Computed values

Crystal; Symmetry; Functional; Theoretical band gap [eV]
AsB4P3; I-42m; HSE06; 1.9
BiScSe3; R3m; HSE06; 1.5
O6SnTa2; P-31m; HSE06; 2.8
AsBiISSbTe3; R3m; HSE06; 0.8
Be2(BO3)F; R32; HSE06; 8.2
ScTeI; Pmmn; HSE06; 1.3
O9Rb4Re2; P21; r²SCAN0; 4.6
OsTa3; P4/mmm; PBEsol; 0.0